Calculated properties

formula; symmetry; theory; V/N [Å3/atom]
hexagonal Mg7Li; P-6m2; PBEsol; 22